DFT results

LaPd2SnAs [P4/nmm] was studied in r2SCAN, where its ⟨q_Bader⟩(La) equals 1.63 e, its ⟨q_Bader⟩(Pd) equals -0.68 e, its ⟨q_Bader⟩(Sn) equals 0.11 e and its ⟨q_Bader⟩(As) equals -0.40 e.

Within r2SCAN, AlRh₂Ti₆ [C2/m, no. 12] is found to have a ⟨q_Bader⟩(Ti) of 0.66 e, a ⟨q_Bader⟩(Rh) of -2.16 e and a ⟨q_Bader⟩(Al) of 0.33 e.

lanthanum nickel manganite [Fm3̄m, no. 225] was studied in r2SCAN+U, where its ⟨q_Bader⟩(La) equals 2.17 e, its ⟨q_Bader⟩(Ni) equals 1.37 e, its ⟨q_Bader⟩(Mn) equals 1.98 e and its ⟨q_Bader⟩(O) equals -1.28 e.

Within r2SCAN, IrMg₂B₆ [Pbam, no. 55] is found to have a ⟨q_Bader⟩(Mg) of 1.71 e, a ⟨q_Bader⟩(Ir) of -0.44 e and a ⟨q_Bader⟩(B) of -0.50 e.

Within r2SCAN+rVV10, Cs6OTe2 [Fm-3m] is found to have a ⟨q_Bader⟩(Cs) of 0.72 e, a ⟨q_Bader⟩(O) of -1.41 e and a ⟨q_Bader⟩(Te) of -1.46 e.

Al₅Au₇Y [Imm2, no. 44] was studied in r2SCAN, where its ⟨q_Bader⟩(Y) equals 1.84 e, its ⟨q_Bader⟩(Au) equals -1.52 e and its ⟨q_Bader⟩(Al) equals 1.75 e.

GdBa₂O₃Br [P4/nmm, no. 129] was studied in r2SCAN, where its ⟨q_Bader⟩(Ba) equals 1.53 e, its ⟨q_Bader⟩(Gd) equals 2.03 e, its ⟨q_Bader⟩(O) equals -1.43 e and its ⟨q_Bader⟩(Br) equals -0.79 e.

Bi₈Sn₃ [P1̄, no. 2] was studied in r2SCAN+rVV10, where its ⟨q_Bader⟩(Sn) equals 0.07 e and its ⟨q_Bader⟩(Bi) equals -0.02 e.

TaCa₂Li₃Se₆ [C2/m, no. 12] was studied in r2SCAN, where its ⟨q_Bader⟩(Li) equals 0.90 e, its ⟨q_Bader⟩(Ca) equals 1.48 e, its ⟨q_Bader⟩(Ta) equals 2.06 e and its ⟨q_Bader⟩(Se) equals -1.29 e.

Ba2Ga3Te6O16F5 [P4/mbm] was studied in r2SCAN, where its ⟨q_Bader⟩(Ba) equals 1.71 e, its ⟨q_Bader⟩(Ga) equals 2.11 e, its ⟨q_Bader⟩(Te) equals 2.41 e, its ⟨q_Bader⟩(O) equals -1.26 e and its ⟨q_Bader⟩(F) equals -0.81 e.

Within r2SCAN, ZrTi2Zn9 [R-3m] is found to have a ⟨q_Bader⟩(Zr) of 1.41 e, a ⟨q_Bader⟩(Ti) of 1.16 e and a ⟨q_Bader⟩(Zn) of -0.41 e.

Within r2SCAN, BaCa2Zn3 [P4/mmm] is found to have a ⟨q_Bader⟩(Ba) of 1.01 e, a ⟨q_Bader⟩(Ca) of 1.29 e and a ⟨q_Bader⟩(Zn) of -1.20 e.

Nb2Ni2Ru [P4/mbm] was studied in r2SCAN, where its ⟨q_Bader⟩(Nb) equals 1.29 e, its ⟨q_Bader⟩(Ni) equals -0.90 e and its ⟨q_Bader⟩(Ru) equals -0.78 e.

Within r2SCAN, AgBiMoO5 [C2/c] is found to have a ⟨q_Bader⟩(Ag) of 0.64 e, a ⟨q_Bader⟩(Bi) of 2.08 e, a ⟨q_Bader⟩(Mo) of 2.70 e and a ⟨q_Bader⟩(O) of -1.08 e.

Within r2SCAN, InNb3S6 [P63/mcm] is found to have a ⟨q_Bader⟩(In) of 1.33 e, a ⟨q_Bader⟩(Nb) of 1.56 e and a ⟨q_Bader⟩(S) of -1.00 e.

ZnBa₂SbP [P2₁/m, no. 11] was studied in r2SCAN+rVV10, where its ⟨q_Bader⟩(Ba) equals 1.34 e, its ⟨q_Bader⟩(Zn) equals 0.17 e, its ⟨q_Bader⟩(Sb) equals -1.29 e and its ⟨q_Bader⟩(P) equals -1.55 e.